Simulation summary

HSE06-D3(BJ) on r²SCAN+rVV10 geometries run on AbA AbA-stacked WSSe bilayer with the lower layer ordered S-W-Se and the upper layer Se-W-S, from the bottom, under a vertical pressure of 8 GPa, sites lettered from the bottom, anions in capitals (remark: not checked against measurements; sensitive to the layer spacing, which this method didn't relax) finished: ΔE (ΔH under pressure) vs. AbA BcB stacking = 394.33 meV per unit cell
HSE06-D3(BJ) on r²SCAN+rVV10 geometries run on MoSSe bilayer at 50% of the way from AbA BcB to AbA CaC stacking, upper layer Se-Mo-S and lower layer S-Mo-Se (bottom to top), under a vertical pressure of 1 GPa, sites lettered from the bottom, anions in capitals (remark: not checked against measurements; sensitive to the layer spacing, which this method didn't relax) finished: ΔE (ΔH under pressure) vs. AbA BcB stacking = 32.36 meV per unit cell